DFT results

According to r2SCAN, the (001) surface of HfTi2O6 in C2/m (on: cation) has an adsorption energy of H2O on a metal or metalloid ion of -0.85 eV, an adsorption energy of NH3 on a metal or metalloid ion of -1.11 eV and an adsorption energy of H2O on a metal or metalloid ion less that of NH3 of 0.25 eV.
According to HSE06, ZnBe3Se4 in Pmn21 has a computed band gap of 3.86 eV.
According to r2SCAN+rVV10, AcGa2 in #191 has a formation energy of -0.77 eV/atom.
According to r2SCAN, K12Cd6Te11 in #8 has an electronic permittivity by r2SCAN of 4.81.
According to r2SCAN, Ni3CuAl3Si in #146 has a magnetic moment of 0.00 μB/atom.
At the PBEsol level, Zr36SiO36 (110) in #8 shows a surface energy of 2.06 J/m2.
According to r2SCAN+rVV10, NbVO5 in #11 has a volume of 11.9 Å³/atom.
At the r2SCAN level, TaMo7PdAu3 in C2/m shows a shear modulus of 76 GPa and a Young's modulus of 205 GPa.
According to HSE06, HgCdTa2O7 in #74 has a computed least direct gap of 3.48 eV, a density of 9.21 g/cm³ and an energy above competing phases of -5 meV/atom.
At the HSE06 level, BaWS4 in #62 shows a computed least direct gap of 2.47 eV.
At the r2SCAN level, V6CN in #2 shows an energy above competing phases of 49 meV/atom and a states at Fermi level of 0.50 per eV per atom.
At the r2SCAN+D4 level, SbS in #164 shows a density of 4.90 g/cm³, an energy above competing phases of 81 meV/atom and a states at Fermi level of 0.04 per eV per atom.
At the r2SCAN level, Os2Ga5Si in Fmmm shows a bulk modulus of 108 GPa.
At the r2SCAN level, Hf8CuAu3 (113) in #123 shows a work function of 4.13 eV.
According to r2SCAN+rVV10, Rb15Ga(BF4)Br12Cl3 in R3m has a volume of 34.8 Å³/atom.
According to r2SCAN+rVV10, InSb3O6(PO4)2 in #12 has a density of 3.37 g/cm³, an energy above competing phases of 125 meV/atom and a cohesive energy of 4.71 eV/atom.
At the PBE0 level, Li2Ca11Mg21Pd2O36 in #8 (remark: the magnetic order is undecided) shows a largest atomic moment of 0.54 μB, a magnetisation of 0.00 T and a lead of parallel spins over the best other order of -2 meV per magnetic atom.
According to r2SCAN+rVV10, CsIn4As3Se2 in #131 has a shear modulus of 22 GPa and a Young's modulus of 56 GPa.
According to r2SCAN+rVV10, InSb2Se3S3 (0001) in #162 has a work function of 5.73 eV.
According to r2SCAN, AuVO3 (011) in #74 (on: cation) has an adsorption energy of H2O on a metal or metalloid ion of -1.01 eV and an adsorption energy of NH3 on a metal or metalloid ion of -2.18 eV.
As measured, ZnTi1.5O4 (alloy, spinel, Fd-3m) has a density of 4.52 g/cm³ (X-ray density). At the HSE06 level, Zn2Ti3O8 in #1 shows a computed least direct gap of 4.36 eV, a density of 4.50 g/cm³ and an energy above competing phases of 27 meV/atom.
According to r2SCAN, Ti4Ir7Ge6 (211) in #229 has a work function of 4.38 eV.
According to r2SCAN+rVV10, Li6ZnGe3Te2S8 in #5 has a computed band gap of 2.32 eV.
According to r2SCAN+rVV10, wolframite-type nickel molybdate in #13 has a shear modulus of 55 GPa and a Young's modulus of 150 GPa.
At the r2SCAN+D4 level, Lu2YC in #156 shows a mean surface energy of the equilibrium shape of 1.28 J/m², a share of the equilibrium shape on its main form of face of 32 %, a flatness of the equilibrium shape of 1.15, an elongation of the equilibrium shape of 1, a sphericity of the equilibrium shape of 0.93 and a formation energy of a 5 nm particle of -0.106 eV per atom.
According to r2SCAN+rVV10, Ca6Bi2S9 in #162 has a magnetic moment of 0.00 μB/atom.
At the the study of a defect in HSE06 (with r2SCAN's lattice and size correction) level, the H interstitial in Li4MgGa2SnO8 in #78 shows a formation energy of interstitial H⁺ at the valence-band top, from H2 gas, by HSE06 of -2.38 eV.
At the r2SCAN level, Y4Si3 in I-43d shows a density of 4.30 g/cm³, an energy above competing phases of 6 meV/atom, a cohesive energy of 5.18 eV/atom and a states at Fermi level of 0.07 per eV per atom.
At the r2SCAN level, NaHf2Ta2Al13Si in #129 shows a shear modulus of 83 GPa and a Young's modulus of 195 GPa.
According to r2SCAN, FeB-type zirconium monogermanide has a mean energy of a set of vacancies of 2.00 eV.
According to HSEsol, Pm31YbN31S in #2 has a volume of 16.3 Å³/atom.
At the r2SCAN level, LiNiAl2 in #123 shows a shear modulus of 67 GPa and a Young's modulus of 159 GPa.